Formula; Symmetry; expt.; Method; Energy of formation [eV/atom]
Cu3Mo2Cl9; P1; -; r2SCAN+rVV10; -1.0
ZrSnTe; P4/nmm; -; HSEsol; -0.9
MgMnAl2O6; No. 146; -; r2SCAN; -2.9
HfMoSn4; No. 22; -; r2SCAN; -0.1
Ni(OH)2; No. 8; Ni(OH)2 (C6 type, P-3m1): formation enthalpy = -128.6 kcal/mol, or -1.115 eV/atom (298 K); r2SCAN+rVV10; -1.1
K2BaGeS4; No. 9; -; PBE; -1.2
S3O4Cl4; No. 1; -; r2SCAN+D3; -0.7
YAu; No. 63; -; r2SCAN; -1.0